{"compound": "Ti3SiC2", "space_group": "P63/mmc", "method": "r²SCAN", "density [g/cc]": 4.51, "energy relative to competing phases [meV per atom]": -10, "cohesive energy Ec [eV per atom]": 6.58, "N(EF) [per eV per atom]": 0.36, "experiment": "density 4.53 g/cm³ (ceramic)"}
{"compound": "Zr2BeBC2", "space_group": "R-3m", "method": "r²SCAN", "cell volume per atom [Å³ per atom]": 10.9}
{"compound": "Hf6ON2", "space_group": "P-31m", "system": "(11-21) surface", "method": "r²SCAN", "surface energy per unit area [J/m2]": 1.80}
{"compound": "Li3Ti3Ta2Co5Ge5", "space_group": "R3m", "system": "temperature: 600, bands: hse06, doping: 21", "method": "r2SCAN's bands fitted to HSE06's (with spin-orbit coupling)", "band gap (+) or band overlap (−) of the band structure used, in HSE06 with SOC [eV]": 1.67}